compound  case  method  remark  A_iso(³¹P) [MHz]  ³¹P dipolar HFC A_dip (A∥ = A_iso + 2A_dip) [MHz]
GaP  Nb dopant on a Ga site, charge +1, spin 1/2, about D2d symmetry, nucleus: P with 4 Ga at 2.35 to 2.36 Å, 4.55 Å from the atom with the most spin, mean of 4 alike  r²SCAN on HSE06 geometries  the isotropic part lacks core polarization  -1.57  1.18